Computed values

otherwise clean A-face InP(111) in the 2×2 reconstruction, reaction AsH2C(CH3)3(g) + Cl* → AsHC(CH3)3* + HCl(g) (exchange with a surface group; the molecule's H atom bonds to the surface group's Cl atom, and the rest of the molecule stays on the surface) at a surface In atom, adjacent P-H group, surface supercell of 1.80 nm² | r2SCAN+rVV10 | Bader charge on the reacting In atom in the transition state: 0.95 e | Bader charge on the reacting Cl atom in the transition state: -0.44 e | Bader charge on the reacting As atom in the transition state: 0.14 e | Bader charge on the reacting H atom in the transition state: 0.28 e
α-cristobalite SiO2(101) with 4.9 single silanols per nm², band of the bend of OH bonded to Si (the highest in wavenumber of 6 such; one mode per cell) at the reacting site before the step Si-O-H* + HfCl4 → Si-O-HfCl3* + HCl (earlier: SiCl4 binds at O-H and loses Cl as HCl, then H2O replaces the grafted group's Cl with OH, releasing HCl (three times)), 1.6 nm² cell | r2SCAN+rVV10 (remark: not checked against measurements) | infrared intensity per cell for polarization perpendicular to the surface: 22 km/mol
H-terminated Si0.5Ge0.5(100)-(2×1) with one H per dimer atom, etch step Cl2(g) → Cl (on a further Si) + Cl (on the site's neighbour Si), with the surface's Si-Si parted, and Si-H formed (the first reaction of Cl2 near the Si-Si back bond of (*GeH)(*Si)2SiH), near the site: one Si that starts bonded to Si at 2.35, Ge at 2.38, Ge at 2.40 and Ge at 2.41 Å, 1.22 nm² cell | r2SCAN+rVV10 (remark: not checked against measurements; one random arrangement of the alloy) | binding energy of the reactant to the surface (negative if bound): -0.30 eV | ΔE (separated reactants → product): -1.84 eV
Mo(CO)5···HBr precursor complex on the gas-phase oxidative-addition pathway to MoHBr(CO)5, multiplicity = 1 | ωB97X-D3(BJ) | Br–H separation for the bond that undergoes scission in the reaction: 1.43 angstrom | Mayer bond order of the reaction's scissile Br–H bond: 0.95 | Mo–Br distance (bond formed in the reaction): 2.72 angstrom | molybdenum-bromine bond order from Mayer analysis for the bond that the reaction forms: 0.39 | Mo–H distance (bond formed in the reaction): 3.36 angstrom | molybdenum-hydrogen bond order from Mayer analysis for the bond that the reaction forms: 0.00